TiN/(AlN)_11/GaN structure at ε = +0% with In in atomic plane 4 of the channel | PBEsol (remark: planes in order from the GaN) | carrier density per unit area 25.9 10¹²/cm² | avg. barrier height 1.78 eV | minimum nitride-plane buckling Δz_min 0.56 Å | 2DEG depth 7.57 Å | energy spacing of the quantised sub-bands 1.00 eV